* hexagonal GeC (P6<sub>3</sub>/mmc), -1.2% uniaxial deformation along [0001]: rev-vdW-DF2 energy relative to the unstrained cell 0.420 meV/atom, uniaxial stress, positive in tension -0.396 GPa
* α-SrSiO3 (C2/c), +2.4% uniaxial strain along [010], other dimensions held: rigid-ion Morse (force field) energy relative to the unstrained cell 2.053 meV/atom, uniaxial stress, positive in tension 1.735 GPa
* tetragonal Zn<sub>2</sub>IrSc<sub>3</sub> (I4/mmm), (001) plane strained biaxially by +2%, remaining dimensions unchanged: PET-OMat-S (machine-learned potential) energy relative to the unstrained cell 9.361 meV/atom, mean in-plane stress, positive in tension 4.001 GPa
* cubic C<sub>4</sub>H<sub>12</sub>Br<sub>4</sub>FeP (F-43m), biaxial ε<sub>∥</sub> = -1%, (001) plane: SevenNet-l3i5+D3(BJ) (machine-learned potential) energy relative to the unstrained cell 0.135 meV/atom, mean in-plane stress, positive in tension -0.153 GPa
* Cd4ZnSe5 (I-4), -3.6% biaxial strain in the (001) plane: Stillinger-Weber (force field) energy relative to the unstrained cell 21.57 meV/atom, mean in-plane stress, positive in tension -3.711 GPa
* orthorhombic PbCaBa (Pnma), biaxial ε<sub>∥</sub> = -1.5%, (100) plane: DFT (PBEsol) energy relative to the unstrained cell 3.222 meV/atom, mean in-plane stress, positive in tension -0.866 GPa
* hexagonal NiMn<sub>4</sub>C<sub>2</sub>As (P-6m2), biaxial ε<sub>∥</sub> = +1.6%, (11-20) plane: MACE-MPA-0 (machine-learned potential) energy relative to the unstrained cell 2.742 meV/atom, mean in-plane stress, positive in tension 2.487 GPa
* rhombohedral In<sub>3</sub>Rh<sub>4</sub>Sc (R-3m), +2.25% [1-100]/[0001] shear strain: PET-OMat-S (machine-learned potential) energy relative to the unstrained cell 1.289 meV/atom, shear stress 1.119 GPa